{"compound": "SnAsO₄", "space_group": "I-4m2", "method": "MACE-MPA-0 (machine-learned potential)", "remark": "without LO-TO splitting", "highest Γ-point phonon frequency [cm-1]": 646}
{"compound": "HgIn4P4S", "space_group": "R3m", "method": "DFT (LDA)", "calculated minimum direct energy gap [eV]": 0.191}
{"compound": "HgAg₂SiS₄", "space_group": "Pmn2₁", "method": "DFT (PBEsol)", "median ħω of optical transitions [eV]": 4.696, "orientationally averaged effective hole mass (harmonic average) [mₑ]": 0.796}
{"compound": "C₄Cl₄S₃", "space_group": "P-1", "method": "r²SCAN+D3(BJ)", "lattice constant a [Å]": 7.524, "length of lattice vector b [Å]": 7.873, "c [Å]": 8.577, "calculated density [g/cm3]": 2.083, "avg. NN distance rNN [Å]": 1.656}
{"compound": "ScBi3Ti2O9", "space_group": "C2/m", "method": "DFT (r2SCAN)", "remark": "doubtful: the gap is so narrow that the bands may be crossed or inverted", "calculated minimum direct energy gap [eV]": 0.304}
{"compound": "Ni₇Ta", "space_group": "Fm-3m", "system": "uniaxial strain ∥ [110]: +3%", "method": "DFT (PBEsol)", "magnetic moment [μB per atom]": 0.10}
{"compound": "Gd4BiSbN4", "space_group": "P4/mmm", "system": "on the lattice of Gd4BiSbO4", "method": "BEEF-vdW", "magnetic moment [μB per atom]": 2.47}
{"compound": "Al4N3P", "space_group": "Amm2", "method": "vdW-DF2", "formation energy from the elements [eV atom⁻¹]": -1.15}
{"compound": "CIN", "space_group": "R3m", "system": "at 1 GPa", "method": "r²SCAN+D3(BJ)-ATM+SOC", "volume [Å^3/atom]": 23.5}
{"compound": "Co₅Cr", "space_group": "Cmmm", "method": "DFT (r2SCAN)", "mean density of states in a window of roughly ±0.2 eV centred on EF [states/eV per atom]": 0.935, "spin polarisation of the electronic states near the Fermi level [%]": -0.12, "maximum site-projected spin moment [Bohr magnetons]": 2.054}
{"compound": "Ti₃PO₂", "space_group": "P-3m1", "method": "r²SCAN+rVV10", "formation energy from the elements [eV atom⁻¹]": -2.02}
{"compound": "C₁₈H₈N₄O₂", "space_group": "P2₁/c", "system": "at 4 GPa", "method": "HSE06+D3(BJ)", "remark": "without LO-TO splitting", "highest Γ-point phonon frequency [cm-1]": 3284}